| Compound | Space group | Functional | Remark | Result |
|---|---|---|---|---|
| C12H8ClFN4O7 | P-1 | HSE06 | - | calculated least direct gap 2.99 eV; calculated band gap with spin-orbit coupling 2.85 eV |
| thallium nickel aluminum fluoride TlNiAlF6 | P312 | HSE06 | - | calculated least direct gap 6.01 eV; calculated band gap with spin-orbit coupling 5.77 eV |
| C1 Ho2 N2 O2 | P-3m1 | GW (G0W0@r²SCAN) | 4f levels left out | calculated least direct gap 5.99 eV; quasiparticle weight at valence top 0.79; quasiparticle weight at conduction bottom 0.86 |
| Gd1 Li1 O1 S1 | P4/nmm | HSE06 | - | calculated least direct gap 4.04 eV |
| TbErGeBr2 | P3m1 | HSE06 | 4f levels left out | calculated least direct gap 0.89 eV |
| cesium strontium tin bromide Cs3Sr2SnBr9 | P-3m1 | HSE06 | - | calculated least direct gap 4.24 eV; calculated band gap with spin-orbit coupling 4.00 eV; calculated least direct gap with spin-orbit coupling 4.13 eV |
| K3La2AcTe6 | C2/m | HSE06 | - | calculated least direct gap 2.63 eV; calculated band gap with spin-orbit coupling 2.00 eV; calculated least direct gap with spin-orbit coupling 2.49 eV |
| C8H14N2O9Sr | C2/c | HSE06 | - | calculated least direct gap 6.06 eV; calculated band gap with spin-orbit coupling 6.04 eV |
| Au1 Ba1 Gd1 S1 Se2 | Cmcm | HSE06 | - | calculated least direct gap 2.33 eV; calculated band gap with spin-orbit coupling 1.95 eV |
| barium nickel plutonium oxide Ba2NiPuO6 | Fm-3m | HSE06 | - | calculated least direct gap 2.54 eV |
| lithium strontium gallium phosphide LiSrGaP2 | C2/m | HSE06 | - | calculated least direct gap 1.58 eV; calculated band gap with spin-orbit coupling 1.43 eV |
| C6H4BCl3N2Se | C2/m | HSE06 | - | calculated least direct gap 2.37 eV; calculated band gap with spin-orbit coupling 2.32 eV |
| gold indium selenide AuIn5Se8 | P-42m | r²SCAN+rVV10 | - | calculated least direct gap 0.49 eV; calculated band gap with spin-orbit coupling 0.38 eV |
| calcium zirconium molybdenum oxide Ca2ZrMoO6 | P21/c | HSE06 | - | calculated least direct gap 1.69 eV |
| lithium titanium oxide Li7Ti5O12 | P1 | HSE06 | - | calculated least direct gap 1.64 eV |
| Ba3Sc2O5S | P4/mmm | HSE06 | - | calculated least direct gap 3.97 eV; calculated band gap with spin-orbit coupling 3.78 eV |
| calcium cobalt nitride CaCoN | P42/mmc | HSE06 | - | calculated least direct gap 0.74 eV |
| B3 O6 Y1 | Pca21 | HSE06 | - | calculated least direct gap 7.38 eV; calculated band gap with spin-orbit coupling 7.22 eV |
| N1 O1 P1 | Cc | HSE06 | - | calculated least direct gap 7.28 eV; calculated band gap with spin-orbit coupling 6.71 eV |
| CrPaO5 | C2 | HSE06 | - | calculated least direct gap 2.15 eV; calculated band gap with spin-orbit coupling 1.97 eV |
| thallium barium uranium bromide TlBaUBr6 | P-31c | HSE06 | - | calculated least direct gap 2.96 eV |
| rubidium lithium lead bromide RbLiPb2Br6 | R3 | HSE06 | - | calculated least direct gap 3.62 eV; calculated band gap with spin-orbit coupling 2.47 eV; calculated least direct gap with spin-orbit coupling 2.52 eV |
| CaSeO4·2H2O | C2/c | HSE06 | - | calculated least direct gap 6.42 eV; calculated band gap with spin-orbit coupling 6.42 eV |
| CaGd2O4 | Pnma | r²SCAN | - | calculated least direct gap 3.83 eV |